Computed values

When the band of the O-H stretch of weakly hydrogen-bonded OH bonded to Si (the lower in wavenumber of 2 such; one mode per cell) at the reacting site before the step Ge-O-H* + HfCl4 → Ge-O-HfCl3* + HCl (earlier: GeCl4 binds at O-H and loses Cl as HCl, then H2O replaces the grafted group's Cl with OH, releasing HCl (three times)) on α-cristobalite SiO2(101) slab bearing 4.9 single silanols (≡Si-OH) per square nanometer of surface (1.6 nm² cell) is calculated with PBEsol (remark: not checked against measurements; rough, from few k-points), the integrated IR absorption intensity per cell, summed over both in-plane polarisations is 540 km/mol.